Calculated properties

Q: What does r2SCAN meta-GGA give for arsenopyrite-type RhP2?
A: The formation energy is -0.74 eV per atom.

Q: What does r2SCAN meta-GGA give for Sr2Mg2Hg (Immm)?
A: The volume is 32.5 Å³ per atom.

Task: estimate the r2SCAN meta-GGA result for CaZn2Si2 (I4/mmm).
Answer: volume 17.9 Å³ per atom

Q: What does r2SCAN+rVV10 give for Hf2GaSbPo2 (P-4m2)?
A: The volume is 23.8 Å³ per atom.

Task: estimate the r2SCAN+rVV10 result for Ti5C3O2 (R-3m).
Answer: density 5.11 g/cm³, energy above competing phases 10 meV/atom, cohesive energy 7.16 eV/atom and states at Fermi level 0.34 per eV per atom

Task: estimate the HSE06 hybrid DFT result for imiterite (Ag2HgS2) (P21/c).
Answer: calculated band gap 1.45 eV

Task: estimate the r2SCAN meta-GGA result for Na3PO4 (Pnma).
Answer: magnetic moment 0.00 μB per atom

Q: What does r2SCAN+rVV10 give for YB3O6 (C2/c)?
A: The static dielectric constant is 8.8.

Q: What does rev-vdW-DF2 give for Pb2BiO2 (P21/c)?
A: The formation energy is -0.92 eV per atom.

Task: estimate the r2SCAN, from the optical spectrum result for CaLuNi (Cmcm).
Answer: plasma energy of the free electrons 3.42 eV

Task: estimate the r2SCAN+U result for orthorhombic Li3CrF6.
Answer: formation energy -3.15 eV per atom

Task: estimate the r2SCAN+rVV10 with independent particles and HSE06's gap, where absorption reaches 1 per μm result for ReTc5Sn2As12 (Cmc21) (gap: HSE06, wavelength: 2000, thickness: 500) (remark: by direct transitions alone, 0.22 eV above the indirect gap).
Answer: photon energy at which absorption reaches 1 per μm 1.28 eV